At the GGA-PBEsol level, BaP3 (C2/m) shows a V/N of 23.8 Å^3/atom.
At the r²SCAN+D3(BJ) level, a neutral In vacancy (site 2 of 8) in ordered InSe0.875S0.125 (P3m1) (48-atom simulation cell) shows an avg. 1NN radial relaxation around the defect (+ outward, − inward) of -0.762 Å and a maximum atomic displacement in the host lattice of 1.375 Å.
At the WC level, a (110) film of TiTaWAl (about 12 Å thick) shows an electron work function of 4.57 eV.
At the MS-B86bl level, Ag2TcBr6 (R-3) (remark: doubtful: it includes the strain energy of another functional's geometry) shows a heat of formation of -0.18 eV per atom.
At the GGA-PBEsol level, a neutral Ag-on-In antisite defect (site 1 of 2) in Ag12In3Sn (Fmmm) (32-atom simulation cell) shows a density of states N(E) averaged over approximately EF ± 0.4 eV of 0.307 states/eV per atom.
According to LDA, Rb2CaZn2S4 (C2/m) has an effective mass of electrons of 0.25 mₑ.
When undoped BP (F-43m) is measured, the band gap is 2.0 eV (298 K). At the HSE level, Te substituting for B in zinc-blende BP (F-43m) (1 in 27) (remark: doubtful) shows a calculated widest band gap in the vicinity of the Fermi level of 0.759 eV, a M_tot per cell of 0.250 μ_B and a maximum site-projected spin moment of 0.038 μ_B.
According to r²SCAN, a Se-for-I substitution in a sheet of CaI2 (1-in-24 replacement) has an ionisation energy of 6.90 eV.
According to r²SCAN, Hf substituting for Sr in SrCoGa5 (P4/mmm) (1 in 4) has an a of 4.233 Å, a cell length c of 6.879 Å, an average distance from the dopant site to its 12 nearest neighbors of 2.928 Å and a lattice volume change on a per-atom basis of -4.516 %.
At the HSE level, Sc3Al5Ir4Co2Ni2 (Pm) shows a net magnetic moment μ of 0.18 μB per atom.
According to mBEEF, a (100)-oriented Rb2PdSSe surface (Imm2) (3.7 Å thin film) has an electron affinity (EA) of 3.03 eV.
At the GGA-PBEsol level, MgSc2Hf (P4/mmm) shows a density of states N(E) averaged over approximately EF ± 0.2 eV of 1.095 states/eV per atom, a Fermi velocity averaged over the Fermi surface of 2.104 10⁵ m/s, a polycrystalline shear modulus in the Voigt-Reuss-Hill approximation of 36.27 GPa, an E_Hill of 90.98 GPa, an elastic constant C11 of 119.0 GPa and an elastic constant C12 of 21.81 GPa.